HSE06 on r²SCAN geometries gives a Ga atom (bonded to 4 O at 1.80 to 1.91 Å) (the lower in coupling of 2 such) in low-density amorphous InGaZnO₄ (5.53 g/cm³) (melt-quench model no. 5, without defects) (remark: such values missed their lab check; a learned potential made the glass) a quadrupole interaction constant C_Q of the ⁷¹Ga nucleus of 19.5 MHz.
r²SCAN+rVV10 gives one CO molecule in BPSG oxide with atomic ratios B/Si = 3/14 and P/Si = 2/14 (simulation cell Si₂₈B₆P₄O₇₅) (transition state, bottleneck of one cell, ring atoms: 7 Si, 2 B and 9 O, center to nearest atom of unperturbed glass: 2.34 Å, shortest contact: 2.61 Å for C–O) (remark: the glass is a bond-switching model) a total Bader charge of the molecule of -0.02 e, a bond length r of the molecule of 1.140 Å, a maximum displacement magnitude among the glass matrix atoms of 0.56 Å and a strain energy of the glass network of 0.27 eV.
GGA-PBEsol predicts that TiO₂ with a rutile-type crystal structure ((100) film at +1% biaxial strain, space group Pnn2, the ideal rutile cell's axes) (remark: not checked against measurements; functionals disagree on whether it's polar; undoped rutile TiO2 comes out much too soft) has an average polar displacement of Ti along a of 0.000 Å, an average polar shift of Ti in the b direction of 0.000 Å and a polar displacement parallel to c averaged over titanium sites of 0.071 Å.
scalar-relativistic r²SCAN predicts that an isolated pair of neutral B and La atoms (lowest electronic state found, classical scattering by the repulsive part of the potential, La striking B at rest, by laboratory energy) (remark: not checked against measurements) has a nuclear stopping power per unit atomic number density at 1385 eV of 525 eV Å², a nuclear stopping power per unit atomic number density at 4155 eV of 876 eV Å², a nuclear stopping power per unit atomic number density at 13850 eV of 1350 eV Å² and a nuclear stopping power per unit atomic number density at 41549 eV of 1720 eV Å².
scalar-relativistic ωB97M-V gives the isolated neutral Ru–Lu diatomic system (lowest-energy electronic solution found, classical scattering integral over the repulsive part of the pair potential, energy as ECM) (remark: not checked against measurements) a σm at 100 eV of 4.59 Å², a σm at 300 eV of 3.12 Å², a σm at 1000 eV of 1.87 Å² and a σm at 3000 eV of 1.06 Å².
HSE06 on r²SCAN+rVV10 geometries predicts that the nonpolar orthorhombic Pbcn polymorph of HfO₂ in which Al occupies 3.12% and Sc occupies 3.12% of the metal sites while vacancies on 1.56% of the O sites maintain electroneutrality (zero stress, one Hf₃₀AlScO₆₃ special quasirandom structure (SQS)) (remark: not checked against measurements) has an E_HOMO − E_HOMO(polar Pca2_1 phase), anion-aligned of -0.31 eV and a CBM position referenced to the CBM of the polar Pca21 phase, using anion alignment of -0.13 eV.
r²SCAN gives the Σ41 (910)[001] symmetric tilt grain boundary in bcc Ta (remark: not checked against measurements; a lower structure may exist) a work of separation relative to the crystal's relaxed free surfaces of 4.47 J/m2.
HSE06 on r²SCAN+rVV10 geometries predicts that an unsupported 3-cation-layer (001) slab cleaved from ferroelectric o-Hf₀.₅Zr₀.₅O₂ (Pca21) (polar axis c, Hf and Zr in alternate planes, 1×2 cell, with 1 × (O²⁻ added on the positive face and O²⁻ taken off on the negative face) per 53 Å² cell, faces named by its polarization as cut) (remark: not checked against measurements; the film left that phase as it relaxed, and what it became depends on the search) has a slab energy in excess of the bulk crystal divided by the total area of both surfaces of 1.313 J/m2, an energy difference E − Em (m: bulk monoclinic P21/c phase) of 789.4 meV per cation, a formation energy per surface charge pair, referenced to the bare film (negative values are favorable) of -5.562 eV and a vacuum level difference between the polar faces (positive minus negative) of 0.49 eV.